First-principles data

[rSCAN] Br6Pb2Sn in R-3m, No. 166: computed band gap = 2.30 eV
[PET-OMat-S+D3(BJ) (machine-learned potential)] K4PbSe2SnTe2 in Pm, No. 6: average volume per atom = 39.2 Å³/atom
[r²SCAN+SOC] CaO6Pb2Pt in Cmmm, No. 65, at 7.5 GPa: electronic DOS in a window of about ±0.2 eV centered on the Fermi energy = 0.121 states/eV per atom
[r2SCAN] HfV3N4 in Pmm2: crystallographic density Dx = 8.644 g/cm³, mean nearest-neighbour distance = 2.070 angstrom, lattice constant a = 2.868 angstrom, b = 5.250 angstrom, c-axis length = 4.942 angstrom, average distance from the V site to its 6 nearest neighbors = 2.089 angstrom
[PBEsol] Ni5Sn in Cmmm: electronic DOS in a window of about ±0.4 eV centered on the Fermi energy = 1.358 states/eV per atom, degree of spin polarisation around EF = -16.06 %, largest on-site spin moment = 0.181 μB
[HSEsol] GaIn3Se2Te2 in Cm, No. 8: computed band gap = 0.90 eV
[mBEEF] Ge2MgS2Se in Immm, No. 71: computed minimum direct band gap = 1.137 eV
[Tersoff (force field)] Ge3Si11 in R3m, +2.4% uniaxial strain along [1-100]: lowest optical-branch frequency at the BZ center (negative for an imaginary mode) = 54.00 cm^-1
[r2SCAN] CdNi6Ta in P4/mmm, No. 123, lattice parameters set to TaNi6In values: mean nearest-neighbour distance = 2.552 angstrom, average distance from the Cd site to its 12 nearest neighbors = 2.621 angstrom
[SG4] InRh2Sc in Fm-3m, No. 225: electronic DOS in a window of about ±0.2 eV centered on the Fermi energy = 0.227 states/eV per atom, ⟨vF⟩ = 4.614 10⁵ m/s
[PBEsol] MoNb2Ru in P4/mmm, No. 123: average volume per atom = 15.8 Å³/atom
[r²SCAN+D3(BJ)] Ga2In2Se5Te in Cm, No. 8: ⟨dNN⟩ for Se = 2.417 angstrom, ⟨dNN⟩ for Te = 2.604 angstrom